HSE06 gives Sr$_{2}$Ag$_{4}$ZnAl$_{3}$ in P-4m2 an electronic density of states near the Fermi level (within about 0.4 eV) of 0.454 states/eV per atom.
LDA gives substitutional Au on the Pd site ($\mathrm{Au_{Pd}}$) (site 1 of 4) in Ti$_{2}$NbPd$_{8}$ in P-1 (substitution level 1/24) (remark: doubtful: it includes the strain energy of another functional's geometry) a substitutional energy of 0.2 eV.
r²SCAN gives substitutional Cu on the Ni site ($\mathrm{Cu_{Ni}}$) in Zr$_{2}$Ni$_{2}$Ag in P4/mbm (substitution level 1/12) an electronic density of states near the Fermi level (within about 0.4 eV) of 0.717 states/eV per atom.
HSE12 gives Y$_{3}$Sc$_{2}$InN$_{6}$ in C2/m (remark: doubtful) an electron effective mass of 0.34 m0.